Computed values

Crystal, System, Functional, Remark, Result
unsupported (101) nanosheet comprising 5 cationic layers of orthorhombic Pca21-ZrO₂, "c as the polar axis, unpassivated, surface polarity assigned as cleaved", one-shot HSE06 on r2SCAN+rVV10 orbitals and geometries, "not checked against measurements; the film left that phase as it relaxed, and what it became depends on the search", "excess energy per surface area (mean of both faces, relative to the crystal) 1.576 J/m²; energy relative to the bulk monoclinic (P21/c) phase 791.8 meV per cation"
unsupported (011) nanosheet comprising 8 cationic layers of orthorhombic Pca21-HfO₂, "c as the polar axis, 3 surface oxygen exchanged one-for-one for NH on each side per 37 Å² cell", HSE06 on r2SCAN+rVV10 geometries, not checked against measurements; includes the effect of the field from its faces' net charge, "excess energy per surface area (mean of both faces, relative to the crystal and free NH3 and H2O at 0 K) 2.896 J/m²; energy relative to the bulk monoclinic (P21/c) phase and free NH3 and H2O at 0 K 911.7 meV per cation"